- Na2O in No. 224, on the lattice of Ag2O: vdW-DF-C09 elastic tensor component C11 46.76 GPa, elastic tensor component C12 67.85 GPa, elastic tensor component C44 7.36 GPa
- Al2PAs in No. 160: PBE+D3(BJ) average volume per atom 22 Å3/atom
- MoSTe in No. 160, at 2 GPa: PBE+D3(BJ) calculated smallest direct gap 1.573 eV
- LiPd4HgAl2 in No. 166: PET-OMat-S (machine-learned potential) average volume per atom 15 Å3/atom
- LaIr3Si2 in No. 191, at 2.5 GPa: DFT (r2SCAN) volumetric strain -1.148 %
- AgBiO2 in No. 26: DFT-PBE unit-cell parameter a 4.616 angstrom, lattice constant b 5.969 angstrom, c-axis lattice parameter 4.884 angstrom, crystallographic density D_x 8.610 g/cc, mean nearest-neighbour distance 2.275 angstrom, shortest bond length from Ag to its first coordination sphere 2.434 angstrom
- MnRuCo2Pb2 in No. 164: DFT (LDA) electronic density of states near the Fermi level (within about 0.2 eV) 0.585 states/eV per atom, spin polarisation near the Fermi level 33.08 %, maximum site-projected spin moment 3.345 μ_B
- Sr3LaCoO6 in No. 167: PBE+U average volume per atom 15 Å3/atom
- HgZn7S6Se2 in No. 8: SevenNet-l3i5+D3(BJ) (machine-learned potential) (remark: without LO-TO splitting) highest-frequency Γ mode without LO–TO splitting 328 cm-1
- Hg5Se2Te3 in No. 160, +2% biaxial strain in the (001) plane: DFT-PBE lowest Γ-point phonon frequency excluding acoustic modes (imaginary reported as negative) 15.53 cm-1
- LiCaAlP2 in Pmmm: DFT-PBE electronic density of states near the Fermi level (within about 0.2 eV) 0.513 states/eV per atom
- HfW2VO8 in No. 10, on the lattice of HfW2NbO8: DFT-PBE electronic density of states near the Fermi level (within about 0.4 eV) 0.512 states/eV per atom
- MgZn7O8 in No. 156: PET-OMAD-S (machine-learned potential) average volume per atom 12 Å3/atom
- V6FeNi in No. 200: DFT (r2SCAN) electronic density of states near the Fermi level (within about 0.2 eV) 0.762 states/eV per atom
- Rb2K3Cl5 in C2/m, -2% biaxial strain in the (001) plane: SevenNet-0+D3(BJ) (machine-learned potential) E(ε) − E(0) 2.140 meV atom⁻¹, average in-plane normal stress (+ tensile, − compressive) -0.582 GPa
- HfZrO4 in No. 115, -2% biaxial strain in the (001) plane: DFT-PBE E(ε) − E(0) 15.88 meV atom⁻¹, average in-plane normal stress (+ tensile, − compressive) -11.56 GPa